When a Cd-for-Ag substitution in AgCO₂ (#14) is calculated with r²SCAN, against HSE06's band edges, the dopant donor level below the CBM is 1.35 eV, the deepest defect level measured from the nearest band edge is 1.35 eV and the acceptor ionization energy is 2.68 eV.